DFT results

SiO2(101) (α-cristobalite, OSiMe3: 2.4 nm⁻², OH: 2.4 nm⁻²), N atom (in a molecule with no bond to the surface; bonded to 2 C and Hf; one of 3 alike) of intact adsorbed HfCp(NMe2)3, adsorbed at an areal density of 0.61/nm² by r²SCAN+rVV10 (remark: one of several forms of this termination) -> length of the shortest nitrogen–carbon bond 1.45 Å, N-C bond length (max) 1.46 Å, d(N–Hf) 2.07 Å, height above the topmost non-hydrogen atom of the adsorbate-free surface 3.0 Å